{"formula": "R3m InGaZnO4 with 11.1% of the Zn atoms replaced by Nb (1.4×10²¹ cm⁻³)", "case": "host crystal with unmixed Ga and Zn layers at its undoped r2SCAN lattice constants, regularly spaced neutral dopants, without spin-orbit effects", "xc": "DFT (r2SCAN)", "remark": "not checked against measurements", "mean energy of the lowest majority-spin Nb d level in the conduction band (above the valence band edge) [eV]": 3.26, "bottom of the lowest majority-spin Nb d level in the conduction band (above the valence band edge) [eV]": 3.18, "top of the lowest majority-spin Nb d level in the conduction band (above the valence band edge) [eV]": 3.42, "fractional occupation of the lowest-energy majority-spin Nb d level in the CB [%]": 91, "share on Nb of the lowest majority-spin Nb d level in the conduction band [%]": 76}
{"formula": "oxidation of a model Si(100) site by H2O2 in water (Si-Si bond of SiF2-Si, edge of a Si10 cage with H caps)", "case": "3 more waters included explicitly, 1 mol dm⁻³ etchant, oxidation proceeds stepwise", "xc": "ωB97M-V/SMD//B3LYP-D4", "remark": "this method missed its lab check; the change with temperature is unreliable", "Gibbs free energy barrier at 80 °C (largest rise from the reactants or any preceding minimum) [kJ/mol]": 69.1, "log10 of the per-bond transition state theory rate in s⁻¹ at 80 °C in 1 M etchant": 2.6}
{"formula": "gaseous SiMe(NC4H8)", "case": "name: methyl(pyrrolidino)silicon", "xc": "ωB97M-V without VV10//ωB97X-D3(BJ)", "permanent dipole moment [D]": 2.38}
{"formula": "amorphous Si3N4 with 4.3 NH2 and 4.3 NH per 100 Å² of surface", "case": "(dimethylamino)dimethyl(octyl)silane adsorbed, 2.33 nm² slab cell, gas phase at 10 Pa", "xc": "transition-state theory on ωB97M-V//r2SCAN+rVV10", "remark": "not checked against measurements; one patch of a glass that a learned potential made; the slab has a lower form", "log10 of the equilibrium fractional coverage by the intact molecule at 250 °C, ignoring reactions": -5.2}
{"formula": "bare Mo(110)", "case": "intact adsorbed hexafluorobutadiene, coverage 0.89 per nm²", "xc": "r2SCAN on r2SCAN+rVV10 geometries", "remark": "at best metastable, as a reacted form is lower", "work function after adsorption [eV]": 5.09}
{"formula": "CH2F2 on hydroxylated monoclinic ZrO2(-111) with 4.5 bridging OH per nm²", "case": "undissociated, 0.75 molecules/nm²", "xc": "r2SCAN+rVV10", "adsorbate net charge from Bader analysis [e]": -0.02, "ΔE_vac on adsorption [eV]": -0.39}
{"formula": "α-quartz SiO2", "sg": "P3221", "case": "C on Si's site next to interstitial O, charge +1, spin 1/2, about C1 symmetry, nucleus: Si with 4 O at 1.61 to 1.62 Å, 2.97 Å from the atom with the most spin", "xc": "DD-PBE0 on HSE06 geometries", "net spin within the atom's Voronoi cell [electrons]": 0.000}
{"formula": "amorphous InGaZnO4", "case": "O atom (neighbours Ga at 1.84 Å (which has 3 O), Zn at 1.95 Å (5 O), Zn at 1.98 Å (5 O); 2.53 Å from the defect) at an O vacancy (charge 0; the missing O was bonded to 1 In, 1 Ga and 2 Zn; nearest metals Ga at 1.5 Å, Zn at 1.7 Å, In at 2.3 Å, Zn at 2.6 Å and Zn at 3.3 Å), 1 eV broadening, energy scale calibrated to ZnO's measured peak", "xc": "r2SCAN with a full core hole", "remark": "such values missed their lab check; a learned potential made the glass", "position of the 5th of 5 absorption peaks at the O K edge [eV]": 546.6}